Simulation summary

Calculations on a bilayer of α-In2Se3-type Ga2Se3 (fourfold side down) in AbBcA AbBcA stacking (registry given bottom first, anions in caps) with HSE06-D3(BJ) on r2SCAN+rVV10 geometries (remark: not checked against measurements; sensitive to the layer spacing, which this method didn't relax) yield an energy relative to AbBcA BcCaB stacking of 126.31 meV per unit cell.
With transition-state theory on RPBE, we obtain for an isolated Ru adatom on one Co layer pseudomorphic with Rh(111) (remark: not checked against measurements; it's partly embedded in the top layer; functionals disagree on its spin; the added element's arrangement is assumed; the prefactor is assumed, and may be tenfold off; only a scale, as the barrier is under 3 kT) a rate per path of hopping in the easiest direction (25 °C) of 9.6e+11 s⁻¹, a rate per path of hopping in the easiest direction (100 °C) of 1.7e+12 s⁻¹, a rate per path of hopping in the easiest direction (250 °C) of 3.8e+12 s⁻¹ and a rate per path of hopping in the easiest direction (400 °C) of 6.1e+12 s⁻¹.
With transition-state theory on r2SCAN-D4//PBE0-D3(BJ), we obtain for the gas-phase reaction PMe3 + H2O → PMe2(OH) + CH4 (remark: not checked against measurements; the barrier from the reactants' complex may be much higher) a log10 of the rate per molecule in s⁻¹ under 100 Pa of the co-reactant (200 °C) of -27.5, a log10 of the rate per molecule in s⁻¹ under 100 Pa of the co-reactant (300 °C) of -22.2 and a log10 of the rate per molecule in s⁻¹ under 100 Pa of the co-reactant (400 °C) of -18.4.
Calculations on a C atom (in C10H9Ru; bonded to 2 C and Ru, and to Ru of the surface) of reacted RuCp2 (split into C10H9Ru (on Ru) and H (on Ru)) on clean (0001) surface of ruthenium (areal coverage of 0.99 per square nanometer) with PBEsol ΔSCF on r2SCAN+rVV10 geometries (remark: its lab check passed, but had no case like this; other products may be lower) yield a core-level C 1s binding energy (from the Fermi level, calibrated to one measured line) of 284.42 eV.
With r2SCAN, we obtain for tetragonal Sc-Ru-In compound Sc₂RuIn (P4/mmm) (remark: not checked against measurements) a product ρλ of resistivity and mean free path (constant mean free path, along a) of 23.4 ×10⁻¹⁶ Ω m², a product ρλ of resistivity and mean free path (constant mean free path, along c) of 12.4 ×10⁻¹⁶ Ω m² and a product ρλ of resistivity and mean free path (constant mean free path, averaged over directions) of 18.1 ×10⁻¹⁶ Ω m².
Calculations on the reaction BBr3* → BBr2* + Br* on Mo(111) with rev-vdW-DF2 (remark: this method missed its lab check; a reactant or product has no intact minimum) yield an activation barrier from the adsorbed reactant of 0.01 eV and an energy of the transition state relative to the gas-phase reactant of -3.03 eV.
Calculations on diffusion of the Rh self-interstitial along the coincidence interface of RhAl(110) with O-terminated α-quartz SiO2(0001) (near-coincidence 10:6 cell, rotated through 0°, SiO₂ layer under 0.9% and -1.1% in-plane strain) with PBEsol (remark: the same calculation in r2SCAN missed its lab check; an idealized interface; metastable, as the host can rebuild around the defect; not relaxed in its magnetic state) yield a migration barrier (along [1-10]) of 2.38 eV, a migration barrier in the easiest direction minus the bulk's of 1.84 eV and a migration barrier in the easiest direction minus the bulk's, plus the segregation energy of -4.44 eV.
With r2SCAN+rVV10, we obtain for magnesium-doped ZrO₂ in the polar Pca2_1 phase, Mg on 3.12% of cation sites with compensating V_O on 1.56% of O sites (film orientation (001), +3% biaxial strain, Zr₃₁MgO₆₃ simulation cell, one quasi-random structure) a mean Born effective charge of Mg of 2.24 e, a mean Born effective charge of Zr of 5.33 e and a mean Born effective charge of O of -2.66 e.
With r2SCAN on r2SCAN+rVV10 geometries, we obtain for an N atom (in C6H18HfN3; bonded to 2 C and Hf) of the adsorbed product of the step Hf(NMe2)4 → Hf(NMe2)3* + NMe2* on clean TiN(100) slab (areal coverage of 0.86 per square nanometer) (remark: the program warned about the relaxation's electronic state; the product may have lower forms; the hole is probably overscreened in this small cell) a Bader charge of N (with the core hole, counting its charge) of -1.20 e and an adsorbate's gain of Bader electrons with the core hole (which overstates the charge transfer) of 0.71.
Calculations on Li on Mg's site in MgO (Fm-3m) with DD-RSH-CAM (remark: a lower state may be missing; the carriers may be the host's own; a charge may not be stable; the host's gap may be too wide; this method missed its lab check) yield a transition level above valence band (+1/0) of 1.05 eV and a transition level below conduction band (+1/0) of 7.48 eV.
Calculations on a surface O atom (bonded to Ti, and to Zn of the adsorbate; accepting an H bond from O; 0.1 Å below the adsorbate-free surface's top heavy atom) beside the adsorbed product of the step O-H* + ZnEt2 → O-ZnEt* + C2H6 on hydroxyl-covered anatase TiO₂(001) with a terminal OH density of 4.7 × 10¹⁴ cm⁻² (areal coverage of 0.78 per square nanometer) with HSE06 ΔSCF on r2SCAN+rVV10 geometries (remark: its lab check passed, but had no case like this; the real surface's full reconstruction is left out; the product may have lower forms) yield a core-level O 1s binding energy (from the vacuum level of the adsorbate-free surface, calibrated to one measured line) of 535.65 eV and a core-level O 1s binding-energy shift (relative to the substrate's own line) of -0.10 eV.
With ωB97M-V//ωB97X-D3(BJ), we obtain for bond cleavage in gaseous MoF₂Cl₃⁻ yielding MoFCl₃⁻ and a neutral F atom (remark: not checked against measurements) a dissociation energy at 0 K of 4.78 eV.
With PBEsol ΔSCF on r2SCAN+rVV10 geometries, we obtain for a C atom (in C10H8Co; bonded to 2 C and Co, and to 2 Co of the surface; one of 2 alike) of reacted CoCp2 (split into C10H8Co (on Co) and 2 × H (on Co)) on bare Co(0001) (coverage 1.19 per nm²) (remark: its lab check passed, but had no case like this; other products may be lower) a core-level C 1s binding energy (from the Fermi level, calibrated to one measured line) of 284.37 eV.
With r2SCAN on r2SCAN+rVV10 geometries, we obtain for the reaction Si-CH3 + HF → Si-F + CH4 of one molecule with one Si-CH3 bond in organosilicate glass (SiCOH) with two methyl groups to three Si (modelled as Si27C18O45H54) (at one 1.83 Å bond picked for a low transition state, with the attacked Si bonded to 3 O and 1 C, and the leaving C to 3 H and 1 Si at angles of 110°, 111° and 113° to the bond) (remark: the same calculation in r2SCAN+rVV10 missed its lab check on reaction energies; the glass is a bond-switching model) a reaction energy (from the free gas and the empty glass, with the by-product removed to the gas, negative if favourable) of -1.68 eV.
With optB88-vdW//r2SCAN+rVV10, we obtain for the reaction MoO2Cl2 → MoO2Cl* + Cl* at a full inhibitor layer of butanethiol (bound by BuSH + OH* → C4H9S* + H2O; 5.2 per nm²), less one molecule per cell, on amorphous InGaZnO₄ with 6.9 OH/nm² (1.16 nm² surface unit cell) (remark: not checked against measurements; one patch of a glass that a learned potential made; the slab has a lower form) a reaction energy (from the separated reactants to the adsorbed products) of -1.03 eV.
With HSE06 on r2SCAN geometries, we obtain for a Zn atom (bonded to 5 O; 3.39 Å from the defect) at an O vacancy (charge +2; the missing O was bonded to 1 Ga and 3 Zn; nearest metals Zn at 1.9 Å, Zn at 2.4 Å, Ga at 2.8 Å, Zn at 3.0 Å and Zn at 3.1 Å) in amorphous In-Ga-Zn oxide (In:Ga:Zn = 1:3:6) (remark: such values missed their lab check; a learned potential made the glass) a quadrupole coupling C_Q of ⁶⁷Zn of 13.5 MHz.